(010) SrMg2CrN4 surface (Pmn2_1, orthorhombic), 11.2 Å thick by HSE06 => IP 4.63 eV